HSE06 gives a substitutional arsenic impurity at the tin site (As(Sn)) (9-fold site) in Sn2NiCa2 (C2/m) (1 in every 12 substituted) a density of states within about 0.4 eV of the Fermi level of 0.374 states/eV per atom. r²SCAN+SOC gives a substitutional cadmium impurity at the gallium site (Cd(Ga)) in GaMg2Ba2 (P-1) (1 in every 6 substituted) a density of states within about 0.4 eV of the Fermi level of 0.660 states/eV per atom. HISS gives Mg substituting for Ag (site 1 of 2) in Pt5Ag3 (C2/m) (1 in 9) a density of states within about 0.4 eV of the Fermi level of 0.504 states/eV per atom. PBEsol predicts that a neutral gold-site vacancy (V(Au)) in Al6AuLa2Ge4 (R-3m) (supercell of 52 atoms) has a density of states within about 0.4 eV of the Fermi level of 0.313 states/eV per atom. LDA gives a neutral bismuth-on-selenium antisite (Bi(Se)) (site 1 of 2) in BiSc4Se3 (Pmmm) (supercell of 32 atoms) a density of states within about 0.4 eV of the Fermi level of 0.567 states/eV per atom. r²SCAN+rVV10 predicts that NiSe (P-3m1) has a density of states within about 0.4 eV of the Fermi level of 0.824 states/eV per atom. PBEsol predicts that a substitutional tantalum impurity at the titanium site (Ta(Ti)) (14-fold site) in AlInCu2Ni2Ti2 (P-4m2) (1 in every 8 substituted) has a density of states within about 0.4 eV of the Fermi level of 0.468 states/eV per atom. r²SCAN+D3(BJ) predicts that Zn3PdY3Si2 (P31m) has a density of states within about 0.4 eV of the Fermi level of 0.392 states/eV per atom. r²SCAN+SOC gives Pd2La2Si3Ge (Amm2) a density of states within about 0.4 eV of the Fermi level of 0.365 states/eV per atom. OFR2 gives Ir3La7 (P6_3mc) a density of states within about 0.4 eV of the Fermi level of 1.086 states/eV per atom. HSE06 gives Al5Mn2 (R-3m) a density of states within about 0.4 eV of the Fermi level of 0.235 states/eV per atom. r²SCAN+SOC gives Ti5Ge2Sb (I4/mcm) a density of states within about 0.4 eV of the Fermi level of 0.945 states/eV per atom. HSE06+D3(BJ) gives a substitutional carbon impurity at the sulfur site (C(S)) (site 3 of 4) in 6R-TaS2 (1 in every 16 substituted) a density of states within about 0.4 eV of the Fermi level of 0.319 states/eV per atom. r2SCAN gives Ni3CoY2Si2Ge2 (I2_12_12_1) a density of states within about 0.4 eV of the Fermi level of 0.428 states/eV per atom, a spin polarisation near the Fermi level of 2.53 %, a largest spin moment on one atom of 1.073 μB and an energy of mixing from Y2CoNi3Ge4 and Y2CoNi3Si4 in the P-4m2 structure of 4.650 meV/atom. r2SCAN predicts that a substitutional vanadium impurity at the niobium site (site 1 of 2) in Sn2MoNb5 (P-4m2) (x_V = 10%) has a density of states within about 0.4 eV of the Fermi level of 0.964 states/eV per atom. r²SCAN+rVV10 predicts that a substitutional manganese impurity at the copper site (Mn(Cu)) in CuAg5 (P-3m1) (1 in every 4 substituted) has a density of states within about 0.4 eV of the Fermi level of 0.281 states/eV per atom, a spin polarisation near the Fermi level of -13.38 %, a net spin moment of the cell of 4.549 μB and a largest spin moment on one atom of 4.398 μB. r2SCAN gives a substitutional copper impurity at the iron site (Cu(Fe)) in D019 GaFe3 (P6_3/mmc) (1 in every 18 substituted) a density of states within about 0.4 eV of the Fermi level of 0.582 states/eV per atom, a spin polarisation near the Fermi level of -41.06 %, a net spin moment of the cell of 42.95 μB and a largest spin moment on one atom of 2.716 μB. r2SCAN predicts that a substitutional germanium impurity at the aluminum site (Ge(Al)) in AlGaMg6 (P4/mmm) (1 in every 4 substituted) has a density of states within about 0.4 eV of the Fermi level of 0.378 states/eV per atom. LDA gives Sn2Te3 (R-3m) a density of states within about 0.4 eV of the Fermi level of 0.490 states/eV per atom. r²SCAN+rVV10 gives Ag substituting for Ir in ScHfIr2 (P4/mmm) (1 in 16) a density of states within about 0.4 eV of the Fermi level of 0.539 states/eV per atom. MS-B86bl gives a substitutional cadmium impurity at the gallium site (Cd(Ga)) in Ga2Mg5Ca (Immm) (1 in every 6 substituted) a density of states within about 0.4 eV of the Fermi level of 0.335 states/eV per atom. LDA gives SnAg3 (P6_3/mmc) a density of states within about 0.4 eV of the Fermi level of 0.261 states/eV per atom. PBEsol gives a neutral Rh-on-Si antisite in YRh4Si2 (P42/mnm) (28-atom cell) a density of states within about 0.4 eV of the Fermi level of 0.696 states/eV per atom. r²SCAN+D3(BJ)-ATM predicts that C substituting for P in LaPt2SnP (Cmme) (1 in 6) has a density of states within about 0.4 eV of the Fermi level of 0.456 states/eV per atom. r2SCAN predicts that a substitutional aluminum impurity at the indium site (Al(In)) in In4ZnPd (P4/mmm) (1 in every 16 substituted) has a density of states within about 0.4 eV of the Fermi level of 0.308 states/eV per atom. r²SCAN+D3(BJ) gives Sr4Pd3AuZn4 (Pm) a density of states within about 0.4 eV of the Fermi level of 0.438 states/eV per atom and an energy of mixing from SrPdZn and SrAuZn in the Pnma structure of 3.007 meV/atom. r2SCAN predicts that a substitutional gold impurity at the platinum site (Au(Pt)) in InPtV6 (Pm-3) (1 in every 4 substituted) has a density of states within about 0.4 eV of the Fermi level of 1.197 states/eV per atom. r2SCAN gives Sn3Si4C3 (Cm) a density of states within about 0.4 eV of the Fermi level of 0.168 states/eV per atom. r²SCAN+SOC predicts that AlAu (Pnma) (remark: doubtful: the cell's symmetry or starting geometry may have kept it from a lower structure) has a density of states within about 0.4 eV of the Fermi level of 0.213 states/eV per atom. rev-vdW-DF2 predicts that a substitutional lutetium impurity at the lanthanum site (Lu(La)) (10-fold site) in Pt2La3 (R-3) (1 in every 18 substituted) has a density of states within about 0.4 eV of the Fermi level of 0.930 states/eV per atom. r²SCAN+SOC predicts that a neutral palladium-site vacancy (V(Pd)) in Pd4Nb (I4/m) (supercell of 40 atoms) has a density of states within about 0.4 eV of the Fermi level of 0.706 states/eV per atom. r2SCAN gives a neutral ruthenium-site vacancy (V(Ru)) in RuCs2Cl5Br (I4mm) (supercell of 36 atoms) a density of states within about 0.4 eV of the Fermi level of 0.282 states/eV per atom, a spin polarisation near the Fermi level of -85.17 %, a net spin moment of the cell of 6 μB and a largest spin moment on one atom of 1.547 μB.